{"compound": "Cr2Ni3Rh3", "space_group": "Pmmm, no. 47", "method": "r²SCAN", "zz component of the Cr electric-field-gradient tensor in its principal axis system [×10²¹ V/m²]": -1.07, "(Vxx − Vyy)/Vzz at the Cr site": 0.73, "size of the Cr NMR quadrupolar coupling CQ [MHz]": 3.89, "position of the highest-frequency peak in the chromium NQR spectrum [MHz]": 2.11}
{"compound": "MnSn(PO4)2", "space_group": "P21/m, no. 11", "method": "r2SCAN+U", "zz component of the Mn electric-field-gradient tensor in its principal axis system [×10²¹ V/m²]": -6.62, "(Vxx − Vyy)/Vzz at the Mn site": 0.54, "size of the Mn NMR quadrupolar coupling CQ [MHz]": 52.9, "position of the highest-frequency peak in the manganese NQR spectrum [MHz]": 15.1, "zz component of the Sn electric-field-gradient tensor in its principal axis system [×10²¹ V/m²]": 8.68, "(Vxx − Vyy)/Vzz at the Sn site": 0.77}
{"compound": "Hf3PdCu2Al3", "space_group": "P-62m, no. 189", "method": "r²SCAN", "zz component of the Hf electric-field-gradient tensor in its principal axis system [×10²¹ V/m²]": -19.2, "(Vxx − Vyy)/Vzz at the Hf site": 0.34, "size of the Hf NMR quadrupolar coupling CQ [MHz]": 1564, "position of the highest-frequency peak in the hafnium NQR spectrum [MHz]": 331, "zz component of the Pd electric-field-gradient tensor in its principal axis system [×10²¹ V/m²]": -5.51, "(Vxx − Vyy)/Vzz at the Pd site": 0.00}
{"compound": "Au3In", "space_group": "P63/mmc, no. 194", "method": "r²SCAN", "zz component of the In electric-field-gradient tensor in its principal axis system [×10²¹ V/m²]": -4.44, "(Vxx − Vyy)/Vzz at the In site": 0.00, "size of the In NMR quadrupolar coupling CQ [MHz]": 82.9, "position of the highest-frequency peak in the indium NQR spectrum [MHz]": 13.8}
{"compound": "Sc3Au2In2", "space_group": "Cmmm, no. 65", "method": "r²SCAN", "zz component of the In electric-field-gradient tensor in its principal axis system [×10²¹ V/m²]": -8.62, "(Vxx − Vyy)/Vzz at the In site": 0.72, "size of the In NMR quadrupolar coupling CQ [MHz]": 161, "position of the highest-frequency peak in the indium NQR spectrum [MHz]": 25.7}
{"compound": "Ba2CrTaO6", "space_group": "P63/mmc", "method": "r2SCAN+U", "zz component of the Cr electric-field-gradient tensor in its principal axis system [×10²¹ V/m²]": -0.99, "(Vxx − Vyy)/Vzz at the Cr site": 0.01, "size of the Cr NMR quadrupolar coupling CQ [MHz]": 3.58, "position of the highest-frequency peak in the chromium NQR spectrum [MHz]": 1.79, "zz component of the Ta electric-field-gradient tensor in its principal axis system [×10²¹ V/m²]": 4.33, "(Vxx − Vyy)/Vzz at the Ta site": 0.01}
{"compound": "BeSiO3", "space_group": "Ibam", "method": "r²SCAN", "zz component of the Si electric-field-gradient tensor in its principal axis system [×10²¹ V/m²]": 1.84, "(Vxx − Vyy)/Vzz at the Si site": 0.04}
{"compound": "ThVO4F", "space_group": "C2/m", "method": "r²SCAN", "zz component of the Th electric-field-gradient tensor in its principal axis system [×10²¹ V/m²]": -11.1, "(Vxx − Vyy)/Vzz at the Th site": 0.30, "size of the Th NMR quadrupolar coupling CQ [MHz]": 833, "position of the highest-frequency peak in the thorium NQR spectrum [MHz]": 246, "zz component of the V electric-field-gradient tensor in its principal axis system [×10²¹ V/m²]": 5.09, "(Vxx − Vyy)/Vzz at the V site": 0.35}
{"compound": "RbPO2F2", "space_group": "Pnma", "method": "r²SCAN", "zz component of the Rb electric-field-gradient tensor in its principal axis system [×10²¹ V/m²]": 2.27, "(Vxx − Vyy)/Vzz at the Rb site": 0.16, "size of the Rb NMR quadrupolar coupling CQ [MHz]": 7.33, "position of the highest-frequency peak in the rubidium NQR spectrum [MHz]": 3.68, "zz component of the P electric-field-gradient tensor in its principal axis system [×10²¹ V/m²]": -10.4, "(Vxx − Vyy)/Vzz at the P site": 0.47}
{"compound": "Fe5Co2", "space_group": "I4/mmm, no. 139", "method": "r²SCAN", "zz component of the Co electric-field-gradient tensor in its principal axis system [×10²¹ V/m²]": -0.27, "(Vxx − Vyy)/Vzz at the Co site": 0.00, "size of the Co NMR quadrupolar coupling CQ [MHz]": 2.74, "position of the highest-frequency peak in the cobalt NQR spectrum [MHz]": 0.586}
{"compound": "La2Pt4SbAs3", "space_group": "P-4m2", "method": "r²SCAN", "zz component of the La electric-field-gradient tensor in its principal axis system [×10²¹ V/m²]": 0.59, "(Vxx − Vyy)/Vzz at the La site": 0.85, "size of the La NMR quadrupolar coupling CQ [MHz]": 2.92, "position of the highest-frequency peak in the lanthanum NQR spectrum [MHz]": 0.578, "zz component of the Sb electric-field-gradient tensor in its principal axis system [×10²¹ V/m²]": -12.5, "(Vxx − Vyy)/Vzz at the Sb site": 0.00}
{"compound": "CaTe2F10", "space_group": "C2/c", "method": "r2SCAN+rVV10", "zz component of the Ca electric-field-gradient tensor in its principal axis system [×10²¹ V/m²]": 1.32, "(Vxx − Vyy)/Vzz at the Ca site": 0.55, "size of the Ca NMR quadrupolar coupling CQ [MHz]": 1.30, "position of the highest-frequency peak in the calcium NQR spectrum [MHz]": 0.269, "zz component of the Te electric-field-gradient tensor in its principal axis system [×10²¹ V/m²]": -40.4, "(Vxx − Vyy)/Vzz at the Te site": 0.05}
{"compound": "La2Ga3Al5", "space_group": "Ibam, no. 72", "method": "r²SCAN", "zz component of the La electric-field-gradient tensor in its principal axis system [×10²¹ V/m²]": 3.44, "(Vxx − Vyy)/Vzz at the La site": 0.08, "size of the La NMR quadrupolar coupling CQ [MHz]": 17.1, "position of the highest-frequency peak in the lanthanum NQR spectrum [MHz]": 3.67}
{"compound": "Y3Mg2In4", "space_group": "C2/m, no. 12", "method": "r²SCAN", "zz component of the Mg electric-field-gradient tensor in its principal axis system [×10²¹ V/m²]": 1.48, "(Vxx − Vyy)/Vzz at the Mg site": 0.10, "size of the Mg NMR quadrupolar coupling CQ [MHz]": 7.10, "position of the highest-frequency peak in the magnesium NQR spectrum [MHz]": 2.13}
{"compound": "MgAg4Ga", "space_group": "P4/mmm", "method": "r²SCAN", "zz component of the Mg electric-field-gradient tensor in its principal axis system [×10²¹ V/m²]": -0.03, "zz component of the Ga electric-field-gradient tensor in its principal axis system [×10²¹ V/m²]": -1.97, "(Vxx − Vyy)/Vzz at the Ga site": 0.00, "size of the Ga NMR quadrupolar coupling CQ [MHz]": 8.16, "position of the highest-frequency peak in the gallium NQR spectrum [MHz]": 4.08}
{"compound": "YScP2", "space_group": "P4/mmm, no. 123", "method": "r²SCAN", "zz component of the Y electric-field-gradient tensor in its principal axis system [×10²¹ V/m²]": 0.33, "(Vxx − Vyy)/Vzz at the Y site": 0.00, "zz component of the Sc electric-field-gradient tensor in its principal axis system [×10²¹ V/m²]": -0.24, "(Vxx − Vyy)/Vzz at the Sc site": 0.00, "size of the Sc NMR quadrupolar coupling CQ [MHz]": 1.29, "position of the highest-frequency peak in the scandium NQR spectrum [MHz]": 0.277}
{"compound": "La3Co", "space_group": "P63/mcm", "method": "r²SCAN", "zz component of the La electric-field-gradient tensor in its principal axis system [×10²¹ V/m²]": 3.90, "(Vxx − Vyy)/Vzz at the La site": 0.42, "size of the La NMR quadrupolar coupling CQ [MHz]": 19.4, "position of the highest-frequency peak in the lanthanum NQR spectrum [MHz]": 4.09, "zz component of the Co electric-field-gradient tensor in its principal axis system [×10²¹ V/m²]": -0.43, "(Vxx − Vyy)/Vzz at the Co site": 0.48}
{"compound": "YCuZnP2", "space_group": "P3m1, no. 156", "method": "r²SCAN", "zz component of the Y electric-field-gradient tensor in its principal axis system [×10²¹ V/m²]": 0.56, "(Vxx − Vyy)/Vzz at the Y site": 0.00, "zz component of the Cu electric-field-gradient tensor in its principal axis system [×10²¹ V/m²]": 2.21, "(Vxx − Vyy)/Vzz at the Cu site": 0.00, "size of the Cu NMR quadrupolar coupling CQ [MHz]": 11.7, "position of the highest-frequency peak in the copper NQR spectrum [MHz]": 5.87}
{"compound": "MnCo3", "space_group": "P4/mmm", "method": "r²SCAN", "zz component of the Mn electric-field-gradient tensor in its principal axis system [×10²¹ V/m²]": 0.58, "(Vxx − Vyy)/Vzz at the Mn site": 0.00, "size of the Mn NMR quadrupolar coupling CQ [MHz]": 4.61, "position of the highest-frequency peak in the manganese NQR spectrum [MHz]": 1.38}
{"compound": "C20H14F4N4O2", "space_group": "P-1, no. 2", "method": "r2SCAN+rVV10", "zz component of the O electric-field-gradient tensor in its principal axis system [×10²¹ V/m²]": -14.6, "(Vxx − Vyy)/Vzz at the O site": 0.29, "size of the O NMR quadrupolar coupling CQ [MHz]": 9.03, "position of the highest-frequency peak in the oxygen NQR spectrum [MHz]": 2.66}
{"compound": "RbCdInF6", "space_group": "Imma", "method": "r²SCAN", "zz component of the In electric-field-gradient tensor in its principal axis system [×10²¹ V/m²]": 5.85, "(Vxx − Vyy)/Vzz at the In site": 0.55, "size of the In NMR quadrupolar coupling CQ [MHz]": 109, "position of the highest-frequency peak in the indium NQR spectrum [MHz]": 17.8}
{"compound": "(NH4)2Si(NH3)S3·2NH3", "space_group": "P-1", "method": "r2SCAN+rVV10", "zz component of the Si electric-field-gradient tensor in its principal axis system [×10²¹ V/m²]": 4.14, "(Vxx − Vyy)/Vzz at the Si site": 0.37}
{"compound": "BaMgIn2Ga2", "space_group": "P-3m1, no. 164", "method": "r²SCAN", "zz component of the Ba electric-field-gradient tensor in its principal axis system [×10²¹ V/m²]": -2.03, "(Vxx − Vyy)/Vzz at the Ba site": 0.00, "size of the Ba NMR quadrupolar coupling CQ [MHz]": 11.6, "position of the highest-frequency peak in the barium NQR spectrum [MHz]": 5.81, "zz component of the Mg electric-field-gradient tensor in its principal axis system [×10²¹ V/m²]": 0.12, "(Vxx − Vyy)/Vzz at the Mg site": 0.00}
{"compound": "Y2Pt4Ga3", "space_group": "Cmce, no. 64", "method": "r²SCAN", "zz component of the Y electric-field-gradient tensor in its principal axis system [×10²¹ V/m²]": 3.36, "(Vxx − Vyy)/Vzz at the Y site": 0.17}